First-principles data

dissociation of adsorbed CH3NH into adsorbed CH3N and H on Mo/Si-terminated tetragonal MoSi2(110); rev-vdW-DF2 (remark: this method missed its lab check); activation barrier from the adsorbed reactant: 0.97 eV